Simulation summary

Si: silicon with 3 P added and 4 Si removed, in charge state +1, structure 58d62a / r²SCAN / energy change from the start -0.54 eV
Al2O3: α-Al2O3 with 1 Cl and 1 N added, and 3 O removed, structure e13791 / PBEsol / energy change from the start -0.17 eV
HfO2: polar orthorhombic HfO2 with 1 N, 1 Ti and 1 H added, and 1 Hf and 2 O removed, in charge state +2, structure f8c099 / PBEsol / energy change from the start -0.39 eV
SiC: 4H-SiC with 2 Cl and 1 H added, in charge state +2, structure 213afd / PBEsol / energy change from the start -0.88 eV